[DFT (r2SCAN)] CsAcSe2 [P63/mmc]: V/N = 38.9 Å³ per atom
[r2SCAN+rVV10+SOC] Mg2SnPbS2Se2 [Cm]: formation enthalpy = -1.00 eV atom⁻¹